Calculated properties

Crystal	Symmetry	Case	Functional	Lowest zone-center optical phonon frequency (negative if imaginary) [cm⁻¹]
ordered Cd0.5Zn0.5S	No. 187	-	rVV10	-29.84
La2AsO2	No. 139	-	SevenNet-l3i5 (machine-learned potential)	84.05
SiC7	No. 215	ε_biax = +2.4% in the (001) plane	DFT-r2SCAN	534.0
Cu2NCl	No. 5	-	PET-MAD-S 1.6 (machine-learned potential)	61.43
BiNbO4 (bismuth niobate)	No. 115	-	PET-OMAD-S (machine-learned potential)	-172.9
ordered GaP0.5As0.5	No. 156	lattice parameters set to In2PAs values	r2SCAN+D4	56.18
gamma-copper(I) bromide	-	ε_biax = +1% in the (111) plane	DFT-PBEsol	141.8
ordered MgS0.25Se0.25Te0.5	No. 111	-	DFT (LDA)	56.31
ordered InAs0.5P0.5	No. 115	ε_biax = +1.2% in the (001) plane	PET-OMAD-S (machine-learned potential)	58.98
Ta2AuLi	No. 47	-	MACE-MPA-0 (machine-learned potential)	35.41
ordered AlP0.25Sb0.5As0.25	No. 25	at p = 8 GPa	PET-MAD-S 1.6 (machine-learned potential)	57.22
ZnSc2GeO6	No. 87	-	MACE-MPA-0 (machine-learned potential)	-318.5